DFT results

Compound, Space group, Method, Volume per atom [Å^3/atom]
orthorhombic SmSbS3, Pnma, HSE06+D3, 21.4
cubic CsVF3, Pm-3m, HSE, 15.8
Cs8Zn3BeTi4O16, I-4, r²SCAN, 18.4
tetragonal CdZn4O5, I-4, r²SCAN, 12.6